Computed values

- a-InGaZnO4 obtained at a quenching rate of 270 K ps⁻¹, In atom (with a share of the trapped electrons; neighbours O at 2.15, 2.16, 2.27, 2.34 and 2.37 Å; nearest metal Ga at 2.60 Å; 2.34 Å from the defect) at an O vacancy holding one H (charge -1; as H on metal; the missing O was bonded to 1 In, 1 Ga and 2 Zn; nearest metals Ga at 1.9 Å, Zn at 2.1 Å, In at 2.3 Å, Ga at 2.4 Å and Zn at 2.5 Å): HSE06 ΔSCF on r2SCAN geometries (remark: not checked against measurements; a learned potential made the glass; metals trap two of the electrons, and in HSE06 such forms are almost never as stable as charge +1; without the cell's charged background, about 0.2 eV higher per unit of positive charge) In 3d chemical shift in binding energy, referenced to the average of all In sites in the defect-free film -0.83 eV